Simulation summary

BaSi2 (R-3m), La substituting for Ba, 1 in 8 / HSE06 hybrid DFT (remark: doubtful) / density of states within about 0.4 eV of the Fermi level 0.174 states/eV per atom
Na4C4P3N (Fmm2) / DFT (PBEsol) / electron effective mass 1.08 electron masses
CrNi5Zn4 (P4/mmm), (110) facet, thickness t = 5.5 Å / HSEsol (remark: doubtful: the cells may be in different spin or electronic states, so their differences needn't come from the stated change) / work function 4.59 eV
MoSeTe (P-3m1), neutral V_{Se} (site 2 of 2), supercell size: 36 atoms, reference: pure elements / rVV10 / formation energy 3.12 eV
In2Po5 (C2/m) / r2SCAN+D3(BJ) / volume 37.4 Å³ per atom
Cu2HgSiSe2Te2 (Fmm2), (110) surface, 8.9 Å film / DFT-LDA / work function 5.21 eV
LaNi2GeSb (P4/nmm) / r2SCAN meta-GGA / lattice constant a 4.319 Å / lattice constant c 9.952 Å / density 8.063 g/cm³ / mean distance to the nearest neighbour 2.623 Å / shortest distance between two atoms 2.411 Å
YZrCo2 (P4/mmm) / r2SCAN+rVV10 / density of states within about 0.4 eV of the Fermi level 0.469 states/eV per atom / spin polarisation near the Fermi level 36.55 % / largest spin moment on one atom 1.323 μB
SrRh2 (P63/mmc), Ag_{Rh} (site 1 of 2), 4.17% Ag-doped / DFT (PBEsol) / density of states within about 0.4 eV of the Fermi level 1.002 states/eV per atom
Ge2SnN4 (R3m) / SevenNet-0 (machine-learned potential) / elastic constant C44 77.99 GPa / highest zone-centre vibration of the computed cell 761.6 cm⁻¹ / Poisson's ratio (Hill average) 0.298 / Vickers hardness (empirical estimate) 12.95 GPa / longitudinal speed of sound in a polycrystal 6.701 km/s / transverse speed of sound in a polycrystal 3.597 km/s
PbVAsO6 (P312), (11-20) facet, thickness t = 5.0 Å / DFT (PBEsol) / electron affinity 5.34 eV
orthorhombic NiGe (Pnma), (110) facet, thickness t = 4.3 Å / BEEF-vdW (remark: doubtful: it includes the strain energy of another functional's geometry) / surface energy 1.22 J/m²